[HSE06 hybrid DFT] NaBeP (space group P63/mmc), (11-20) surface, 3.7 Å film: electron affinity (EA) = 1.70 eV
[r2SCAN+rVV10] (11-20)-oriented trigonal cesium manganese vanadium chloride CsMnVCl6 surface (space group P312), d_slab = 12.6 Å: electron affinity (EA) = 5.52 eV
[HSE06 hybrid DFT] tin nickel fluoride Sn2NiF6, Pt_{Ni} center in a sheet, 1 of 4 replaced: electron affinity (EA) = 3.98 eV
[SCAN+rVV10] AlBP2 (space group Pmn21), (100) surface, 15.5 Å film: electron affinity (EA) = 3.87 eV
[DFT-LDA] orthorhombic ScTeI (space group Pmmn), two-dimensional structure, thickness of 2 layers: electron affinity (EA) = 4.72 eV
[MS0] In2GeSTe2 (space group I4mm), (100) surface, 8.4 Å film: electron affinity (EA) = 4.38 eV
[optB88-vdW] monoclinic ordered Hf0.2Zr0.8Se2 (space group C2/m), two-dimensional structure, thickness of 2 layers: electron affinity (EA) = 5.37 eV
[WC] La3NPBi (space group P21/m), (010) surface, 8.6 Å film: electron affinity (EA) = 2.05 eV
[rVV10] WMoS3Se (space group Pmn21), sheet, 3 layers (remark: doubtful): electron affinity (EA) = 5.14 eV
[DFT-LDA] (001)-oriented orthorhombic AgNO3 surface (space group P21212), d_slab = 20.4 Å: electron affinity (EA) = 4.73 eV
[DFT-LDA] (110)-oriented monoclinic Cs2HfCl4Br2 surface (space group C2/m), d_slab = 12.7 Å: electron affinity (EA) = 2.59 eV
[DFT-LDA] (11-20)-oriented hexagonal rubidium zinc phosphide RbZnP surface (space group P63/mmc), d_slab = 4.1 Å: electron affinity (EA) = 1.76 eV
[rev-vdW-DF2] trigonal PdSeS (space group P3m1), two-dimensional structure, layer count 1 (remark: doubtful): electron affinity (EA) = 4.82 eV
[TASK] MgZn2P2 (space group P-3m1), (11-20) surface, 9.8 Å film: electron affinity (EA) = 2.94 eV
[DFT-LDA] (0001)-oriented hexagonal calcium indium nitride Ca3InN3 surface (space group P63/m), d_slab = 10.0 Å: electron affinity (EA) = 3.60 eV
[r2SCAN meta-GGA] Mo2VSe5Te (space group Cm), sheet, 1 layer (remark: doubtful): electron affinity (EA) = 5.32 eV